Computed values

ordered InTe0.5Se0.25S0.25 (No. 6), 2D slab, layer count 1 by r2SCAN+SOC → orientationally averaged effective hole mass (harmonic average) 0.315 m0